DFT results

According to DFT-r2SCAN, trigonal AmF$_6$Li$_2$ (No. 162) has a magnetic polarization J of 0.55 T.